DFT results

Al5 Mn1 Nb2 in P4/nmm, tetragonal, without spin polarization / DFT-r2SCAN / ΔE$_f$ -0.25 eV/atom
As1 Cd1 K4 P1 in P2$_1$/m, monoclinic / DFT-r2SCAN / ΔE$_f$ -0.51 eV/atom